the aqueous conversion of [Ag(C3H4N2)(H2O)3]⁺ (roughly tetrahedral, singlet, ligand bound by 1 ring N, protonated at ring N) to [Ag(C3H4N2)(H2O)2]⁺ (T-shaped, singlet, ligand bound by 1 ring N, protonated at ring N) (balanced by liquid water; ligand, in any protonation state: pyrazole) was studied in ωB97M-V/SMD//B3LYP-D4 with no outer waters (remark: not checked against measurements), where its standard free energy change ΔG° at 25 °C equals -7.0 kJ/mol.

gaseous MnCp (name: (cyclopentadienyl)manganese) was studied in CCSD(T)//ωB97X-D3(BJ) (remark: not checked against measurements), where its EA_v equals 0.53 eV, its EA_ad equals 0.63 eV and its VDE of the anion equals 1.29 eV.

Within RPBE//rev-vdW-DF2, trimolybdenum phosphide (Mo₃P) (space group I4̄2m, no. 121) (remark: not checked against measurements) is found to have a Δ_fH at T = 298 K, harmonic, referenced to Mo(s) + black P of -0.350 eV/atom.

Cl transfer to the surface (SiH₂Cl₂* → SiH₂Cl* + Cl*) on the Si-terminated NbSi₂(101̄2) slab with a preadsorbed I layer of 5.2 atoms nm⁻² (1.53 nm² cell) was studied in RPBE//rev-vdW-DF2 (remark: the surface itself rearranges; it binds differently on the clean surface), where its difference in gas-referenced transition-state energy between the covered and clean surfaces (covered − clean) equals 1.61 eV.

Within HISS, H interstitial in 5:1:6 (In:Ga:Zn) amorphous In-Ga-Zn oxide (mean over samples) (remark: a learned potential made the glass; the activation energy is too high, to judge by measurements) is found to have a long-range E_m from the lowest-energy site in the +1 charge state of 1.25 eV.

Within ωB97M-V//ωB97X-D3(BJ), the gas-phase dissociative electron attachment e⁻ + SiH3(NiPr2) → SiH3 + NiPr2⁻ (remark: not checked against measurements) is found to have a thermochemical threshold at 0 K of 3.05 eV.

A Cl atom (in C3H7Cl2HfO; bonded to Hf; accepting an H bond from O; one of 2 alike) of the adsorbed product of the step O-HfCl3* + iPrOH → O-HfCl2(OiPr)* + HCl (earlier: HfCl4 binds at O-H and loses Cl as HCl) on (101) surface of α-cristobalite SiO₂ with a single-silanol density of 4.9 nm⁻² (coverage 0.61 per nm²) was studied in r2SCAN ΔSCF on r2SCAN+rVV10 geometries (remark: not checked against measurements; the product may have lower forms), where its Cl 2p3/2 core-level shift (CLS) from the line of Cl bound to Hf in gas-phase HfCl₄ equals -1.37 eV, its initial-state part of BE(Cl 2p3/2) − BE(2p3/2 of Hf-bonded Cl in HfCl₄ gas) equals -0.73 eV and its Cl 2p3/2 final-state shift (screening part only) vs. Hf-bonded Cl in HfCl₄(g) equals -0.64 eV.

gaseous CFClI (name: chlorofluoroiodomethyl radical) was studied in binary-encounter-Bethe (BEB) theory on Hartree-Fock orbitals with an ωB97M-V threshold (remark: not checked against measurements), where its Maxwellian electron-impact ionization rate coefficient at T_e = 2 eV equals 3.5e-16 m³/s, its Maxwellian electron-impact ionization rate coefficient at T_e = 3 eV equals 2.6e-15 m³/s, its Maxwellian electron-impact ionization rate coefficient at T_e = 5 eV equals 1.6e-14 m³/s and its Maxwellian electron-impact ionization rate coefficient at T_e = 10 eV equals 7.5e-14 m³/s.

Within HSE06-D3(BJ)//r2SCAN+rVV10, the etch step *Hf + *OH + HBr(g) → *Hf-Br + H2O(g) (HBr turning OH into H2O; once the site has reacted with 1 HBr) on adsorbate-free m-HfO₂(1̄11) (1.31 nm² cell) (remark: not checked against measurements) is found to have an intrinsic barrier from the adsorbed state of 0.13 eV, a transition-state energy vs. reactants at infinite separation of -0.41 eV and a reverse activation barrier relative to the adsorbed products of 0.58 eV.

Within r2SCAN meta-GGA, a W substitutional on Nb (W_Nb) in niobium monocarbide (NbC) (space group Fm3̄m, no. 225) is found to have a net Bader charge of tungsten of 1.69 e, a W site moment, m(W) of 0.0 μ_B, a defect relaxation volume of -1.9 Å^3 and a shortest W-C interatomic distance of 2.15 Å.

Within harmonic transition-state theory on rev-vdW-DF2, *Al(C₂H₅)₂ + *TaI₅ → *Al(C₂H₅)₂I + *TaI₄ on Al-terminated Al₃Ta(110) (remark: this method missed its lab check on barriers; a lower minimum lies just before the saddle; further bonds break past the saddle) is found to have a log10 of the forward rate constant in site⁻¹ s⁻¹ at 200 °C and unit coverages of 13.0, a log10 of the forward rate constant in site⁻¹ s⁻¹ at 300 °C and unit coverages of 13.1 and a log10 of the forward rate constant in site⁻¹ s⁻¹ at 400 °C and unit coverages of 13.1.

Within rev-vdW-DF2, SiH₃SiH₂/t-MoSi₂(112) (Si-terminated) is found to have a shortest Si_ads–Si_surf distance of 2.35 Å, a d(Si–H) in the adsorbate of 1.50 Å and a r(Si–Si) within the adsorbate of 2.35 Å.